Al2CuS4 [No. 160] by DFT (LDA) (remark: doubtful: it includes the strain energy of another functional's geometry) => formation energy -0.87 eV/atom
monoclinic sodium azide, (100) facet, d_slab = 11.8 Å by DFT (LDA) => E_vac − E_CBM 1.76 eV
VTaZrSi6 [No. 3] by LDA+SOC (remark: doubtful: it includes the strain energy of another functional's geometry) => formation energy -0.54 eV/atom
ordered WS1.5Se0.5 [No. 156], neutral tungsten monovacancy (V_{W}) (next to 3 S and 3 Se), pure-element reservoirs, 24-atom supercell by PET-OMat-S+D3(BJ) (machine-learned potential) => E_form 5.11 eV
romarchite (tin monoxide), 2D sheet, layer count 4 by PBE+D3(BJ) => cleaving energy 0.59 J/m^2
ordered Cd0.25Hg0.75Te [No. 215] by SevenNet-l3i5+D3(BJ) (machine-learned potential) => cell volume per atom 35.1 Å³/atom
NiAl, (110) film, about 8 Å thick by DFT (LDA) => density of states N(E) averaged over approximately E_F ± 0.2 eV 0.517 states/eV per atom
AuGe2, (311) film, about 8 Å thick, with In for the outermost Ge by DFT (PBEsol) (remark: doubtful) => density of states N(E) averaged over approximately E_F ± 0.2 eV 0.363 states/eV per atom
ordered Hf0.25Zr0.75O2 [No. 38], niobium incorporated on the zirconium sublattice (Nb_{Zr}) (site 2 of 2), substitution level 1/6 by PET-OMat-S (machine-learned potential) => ΔE_sub 3.48 eV
ordered Cd0.5Zn0.5Se [No. 156], (11-20) facet, d_slab = 6.3 Å by DFT (PBE) => VBM depth below vacuum 5.86 eV
SnCuAg [No. 139], (001) facet, d_slab = 12.8 Å by DFT (PBEsol) => electron work function 4.28 eV
Hf2ZrCN2 [P-3m1], neutral C-on-N antisite, 24-atom cell, from the pure elements by MACE-MPA-0 (machine-learned potential) => E_form 1.34 eV
ordered TiGe0.5Si1.5 [No. 21], gallium incorporated on the silicon sublattice (Ga_{Si}) (site 1 of 3), 16.7% Ga substitution by DFT (PBEsol) => density of states N(E) averaged over approximately E_F ± 0.4 eV 0.448 states/eV per atom
Ge3Si2C [Cm], neutral Si vacancy (next to 1 C), 36-atom cell by PBEsol+D3(BJ) => density of states N(E) averaged over approximately E_F ± 0.4 eV 0.199 states/eV per atom
tin disulfide [No. 122], (110) facet, d_slab = 8.7 Å by HSE06@PBE => VBM depth below vacuum 7.36 eV [experiment: SnS2 (P-3m1): ionisation energy 6.54 eV]
Li2SnN2 [P-3m1], (11-20) surface, 6.5 Å film by revPBE+D3(BJ) => VBM depth below vacuum 4.19 eV